Calculated properties

HSE gives LiIn2SbTe2 (I-4m2) (-0.75% biaxial strain in the (110) plane) a calculated smallest direct gap of 1.098 eV, a strain-induced change in total energy of 0.491 meV/atom and an average in-plane stress (σ$_{xx}$ + σ$_{yy}$)/2 (tensile > 0) of -0.311 GPa.

r2SCAN+SOC predicts that Zn$_4$Cu$_6$VTa (I4/mmm, #139) (under an applied pressure of 10 GPa) has a V/N of 12 Å3/atom.

GGA-PBEsol gives strontium hafnate (Cmcm, #63) ((001)-plane biaxial strain: +2%) a static dielectric constant ε$_0$ of 50. As measured, unstrained SrHfO3 (Pnma) has a static permittivity of 31 (ceramic, at 1 MHz).

GGA-PBEsol gives ZnGa$_2$ (C2/m, #12) a ρ(300 K) of 8 μΩ cm.

r²SCAN predicts that OsLaSi$_3$ (I4mm, #107) (ε$_{biax}$ = -3% in the (001) plane, all other strains zero) (remark: without LO-TO splitting) has a highest phonon wavenumber at q = 0 (without LO–TO splitting) of 422 cm^-1.

TASK predicts that VZnAgO$_4$ (I-4, #82) (ε$_{biax}$ = +1.6% in the (100) plane, all other strains zero) has a calculated E$_{gap}$ of 3.0 eV.

MACE-MPA-0 (machine-learned potential) gives CuRu$_3$Y$_2$ (R-3m, #166) a V/N of 18 Å3/atom.

LDA predicts that iridium monoboride (P4/nmm, #129) has a V/N of 10 Å3/atom.